## gas-phase reaction AlH2(NEtMe) → AlH2(NHMe) + C2H4
CCSD(T)//PBE0-D3(BJ) results
remark: not checked against measurements
ΔH_298K for the reaction: 72.6 kJ mol⁻¹

## the gas-phase addition MoO2I2 + BH3 → MoH(O)(BH2O)I2
r²SCAN-D4//ωB97X-D3(BJ) results
remark: not checked against measurements
298 K reaction enthalpy: -100.8 kJ mol⁻¹